Simulation summary

With r2SCAN+rVV10, we obtain for monoclinic (P21/c) Hf0.5Zr0.5O2 with Mn on 9.38% of the cation sites and compensating vacancies on 4.69% of the O sites (stress-free, one quasi-random Zr15Hf14Mn3O61 cell) a mean atomic charge of Mn from Bader analysis of 1.52 e, a mean atomic charge of Hf from Bader analysis of 2.71 e, a mean atomic charge of Zr from Bader analysis of 2.68 e and a mean atomic charge of O from Bader analysis of -1.35 e.